{"compound": "loss of CO from Ni(CO)₃(N₂) to give Ni(CO)₂(N₂) in the gas phase", "method": "B2GP-PLYP-D3(BJ)//ωB97X-D3(BJ)", "remark": "not checked against measurements", "bond strength (BDE, 0 K) [eV]": 1.51}
{"compound": "elementary step Rh(CH₂CHCH₂)₃* + O* → Rh(CH₂CHCH₂)₂(CH₂CHCH)* + OH* on Rh(111)", "method": "r2SCAN+rVV10//rev-vdW-DF2", "remark": "this method puts whole depositions too far uphill; the slab's lower magnetic state isn't used", "reaction energy relative to isolated adsorbed species, without coadsorbate interactions [eV]": -2.34}
{"compound": "pristine W(110) compared with an amorphous Si₃N₄ surface carrying 4.3 NH₂ and 4.3 NH groups per nm²", "system": "initial uptake of MoF6 after the inhibitor aniline (100 Pa; a full layer wherever it stays), precursor partial pressure 10 Pa", "method": "transition-state theory on optB88-vdW//r2SCAN+rVV10 (no better than guessing on published processes)", "remark": "r2SCAN+rVV10 missed its lab check on sticking probabilities; first steps on ideal surfaces, not a film's selectivity; one patch of a glass that a learned potential made; the limits are for a further step that takes 1 s or no time; the slab has a lower form; this approach missed its lab check on selectivity; uptake on W(110) may be too high", "lower bound on the base-10 logarithm of the uptake rate on W(110) relative to Si₃N₄ at 550 °C": 1.4, "upper bound for the uptake rate on W(110) relative to that on Si₃N₄, as log10, at 550 °C": 2.4}
{"compound": "bare Cu(111)", "system": "ordered monolayer of the amine C6H7N (R-NH2 → RNH2*, R = phenyl), 4.55 molecules per nm², 2 per cell", "method": "BEEF-vdW on rev-vdW-DF2 geometries", "remark": "not checked against measurements", "substrate work function before coating [eV]": 4.98}
{"compound": "β-Si3N4(0001) with 6.0 NH2 and 6.0 NH per nm²", "system": "band of the symmetric N-H stretch of hydrogen-bonded NH2 bonded to Si (one mode per cell) at the reacting site after the step N-H* + MoF6 → N-MoF5* + HF, 1.5 nm² cell", "method": "rev-vdW-DF2", "remark": "such values missed their lab check in r2SCAN+rVV10; the product may have lower forms", "harmonic wavenumber [cm^-1]": 3382}
{"compound": "isolated Ti atom on substrate-free 1H-MoSe₂ single layer with a through-thickness Se divacancy, one Se atom missing from each face at the same lateral site", "method": "HSE06+rVV10 on r2SCAN+rVV10 geometries", "remark": "not checked against measurements; leaving the opening costs more", "through-sheet diffusion barrier from where the atom lands [eV]": 2.28}
{"compound": "a free-standing (112) film of 8 cation layers cut from tetragonal (P42/nmc) HfO2", "system": "indexed on a 3.6 × 3.6 × 5.2 Å cell, at +1.5% biaxial strain, bare", "method": "r2SCAN+rVV10", "remark": "not checked against measurements; it may have no barrier to the lower form; only metastable", "average bond length in cation layer 7 from the surface with the higher vacuum level [Å]": 2.183, "average bond length in cation layer 8 from the surface with the higher vacuum level [Å]": 2.024}
{"compound": "gas-phase dissociative ionization e⁻ + GeH2Me2 → GeH2Me⁺ + CH3 + 2 e⁻", "method": "ωB97M-V//ωB97X-D3(BJ)", "remark": "not checked against measurements", "thermodynamic threshold (T = 0 K) [eV]": 10.59}